Crystal  Symmetry  System  Theory  Remark  Result
Al  Fm-3m, no. 225  Si on one Al site paired with F displaced from the center of a second, vacant Al site, cell with 108 lattice sites, actual separation 4.48 Å, nominal site separation 4.88 Å, 1 bridging host atom, F 3-fold coordinated to Al  r2SCAN  this method missed its lab check on indium's pairs in Cu and Ag; may include binding to the vacancy beside F  binding energy of the complex (positive if association is favoured) 0.017 eV
Ag  Fm-3m, no. 225  pair of substitutional In and Zn atoms on the Ag sublattice, 108-atom host supercell  RPBE on rescaled r²SCAN geometries  the same calculation in r2SCAN missed its lab check on indium's pairs in Cu and Ag  maximum binding energy among the configurations examined (attraction positive) 0.015 eV
one Na atom on suspended single-layer 1H-WS2 with two vertically aligned S vacancies, one per face  -  -  RPBE on r²SCAN+rVV10 geometries  the same calculation in r2SCAN+rVV10 missed its lab check  E_ads at the most favorable site, referenced to the isolated atom, positive for binding 1.61 eV; energy of the transition state for crossing the sheet, with the free atom as zero 6.14 eV; energy at the global minimum site vs. adatom on the pristine sheet -1.20 eV; relative energy of the pass-through transition state (zero: adatom on pristine sheet) 6.55 eV
one Pb atom on free-standing monolayer 1H-TaS2 with two S vacancies, one in each face and as close as they can be  -  -  RPBE on rev-vdW-DF2 geometries  the same calculation in r2SCAN+rVV10 missed its lab check; a lower state that displaces an atom of the sheet isn't counted  E_ads at the most favorable site, referenced to the isolated atom, positive for binding 3.14 eV; energy at the global minimum site vs. adatom on the pristine sheet -0.14 eV
one Cr atom on suspended single-layer 1H-MoSe2 with a vacancy cluster of one Mo plus three nearest-neighbour Se atoms, cut from the top face  -  -  HSE06+rVV10 on r²SCAN+rVV10 geometries  the same calculation in r2SCAN+rVV10 missed its lab check  E_ads at the most favorable site, referenced to the isolated atom, positive for binding 3.94 eV; energy of the transition state for crossing the sheet, with the free atom as zero -3.17 eV; energy at the global minimum site vs. adatom on the pristine sheet -2.91 eV; relative energy of the pass-through transition state (zero: adatom on pristine sheet) -2.14 eV
individual V atom on a free-standing 1H-WS2 membrane with a hole of one W atom and the six S atoms bonded to it  -  -  RPBE on r²SCAN+rVV10 geometries  the same calculation in r2SCAN+rVV10 missed its lab check; the empty opening is metastable  E_ads at the most favorable site, referenced to the isolated atom, positive for binding 6.42 eV; energy at the global minimum site vs. adatom on the pristine sheet -4.87 eV
Mo  Im-3m, no. 229  Al_Mo-C_i pair, 108-atom host supercell  PBEsol on rescaled r²SCAN geometries  not checked against measurements; the interaction reaches far, so further shells and periodic images may matter  maximum binding energy among the configurations examined (attraction positive) 0.405 eV
one Ir atom on suspended single-layer 1H-MoSe2 with one O substituting for Se on the upper side  -  -  RPBE on r²SCAN+rVV10 geometries  the same calculation in r2SCAN+rVV10 missed its lab check  E_ads at the most favorable site, referenced to the isolated atom, positive for binding 2.47 eV; energy of the transition state for crossing the sheet, with the free atom as zero -0.82 eV; energy at the global minimum site vs. adatom on the pristine sheet -0.28 eV; relative energy of the pass-through transition state (zero: adatom on pristine sheet) 1.37 eV